First-principles data

Within M06, Ru substituting for Si in Mg2SiO4 in Cmc21 (1 in 6) is found to have a calculated widest gap near the Fermi level of 3.687 eV, a calculated gap between filled and empty levels of 3.687 eV and a net spin moment of the cell of 2 μB. Experiment gives undoped Mg2SiO4 (forsterite, Pnma) a band gap of 7.8 eV. A neutral indium-on-titanium antisite (In_Ti) in Ti2Pt2InSb in I-42d (24-atom cell) was studied in PBEsol+DMFT, where its largest lasting moment of a d shell in the paramagnet equals 0.163 μB and its largest instantaneous moment of a d shell equals 1.608 μB. A sheet of Pd2SeS3 in Pc (2 layers) was studied in EV93, where its calculated smallest direct gap equals 1.058 eV. A neutral hafnium-site vacancy (V_Hf) in CsRbAg2HfSe4 in P2 (36-atom cell, from the pure elements) was studied in DFT-LDA (remark: doubtful: it includes the strain energy of another functional's geometry), where its formation energy equals 6.73 eV. A neutral gallium-on-zirconium antisite (Ga_Zr) in Zr4CuGa in I422 (24-atom cell) was studied in r2SCAN+SOC, where its density of states within about 0.4 eV of the Fermi level equals 0.904 states/eV per atom. Co4W2Si3Ge in Amm2 was studied in DFT (PBEsol), where its longitudinal speed of sound in a polycrystal equals 5.717 km/s, its transverse speed of sound in a polycrystal equals 2.717 km/s and its elastic Debye temperature equals 393.6 K. Within DFT-LDA, Au3Sb2 in R-3m is found to have a density of states within about 0.2 eV of the Fermi level of 0.434 states/eV per atom. Ca4AgAu2Bi in R-3m was studied in DFT (PBEsol), where its elastic constant C33 equals 34.36 GPa, its elastic constant C44 equals 19.50 GPa, its highest zone-centre vibration of the computed cell equals 198.9 cm⁻¹, its energy of mixing from Ca4Ag3Bi and Ca4Au3Bi in the R-3m structure equals -2.207 meV/atom, its Poisson's ratio (Hill average) equals 0.309 and its longitudinal speed of sound in a polycrystal equals 2.912 km/s. Within HSE06+D3(BJ), AsP2S6 in P-31m (remark: doubtful: it includes the strain energy of another functional's geometry) is found to have a formation energy of -0.10 eV per atom. The (110) surface of LiScIrSb in F-43m (9.0 Å film) was studied in r2SCAN meta-GGA, where its surface energy equals 1.13 J/m². Manganese incorporated on the tantalum sublattice (Mn_Ta) in TaNb2MoC2 in P3m1 (1 in 4) was studied in r2SCAN meta-GGA, where its density of states within about 0.4 eV of the Fermi level equals 0.388 states/eV per atom, its spin polarisation near the Fermi level equals 8.36 %, its net spin moment of the cell equals 2.493 μB and its largest spin moment on one atom equals 3.083 μB. Within SOGGA, a (010) slab of CuGa2AsSe2 in Cmc2_1 (10.3 Å film) is found to have an ionization energy of 4.86 eV. Within PET-OMat-S (machine-learned potential), HfZr7S4 in Cm is found to have a shear modulus (Hill average) of 48.94 GPa, a Young's modulus (Hill average) of 128.4 GPa, a highest zone-centre vibration of the computed cell of 312.1 cm⁻¹, an energy of mixing from Hf2S and Zr2S in the P63/mmc structure of 1.093 meV/atom, a Poisson's ratio (Hill average) of 0.312 and a longitudinal speed of sound in a polycrystal of 5.266 km/s. Within EAM (force field), a (11-20) slab of PtNi2Cu3 in P3m1 (6.5 Å film) is found to have a surface energy of 2.06 J/m². Within PBEsol+D3(BJ), silicon incorporated on the gallium sublattice (Si_Ga) (site 1 of 2) in InCu3Ga4O8 in Pmm2 (1 in 8) (remark: doubtful: it includes the strain energy of another functional's geometry) is found to have a substitution energy of -1.61 eV. A (100) slab of K2CuVS4 in Fddd (6.7 Å film) was studied in r2SCAN+rVV10, where its largest spin moment on one atom equals 1.951 μB.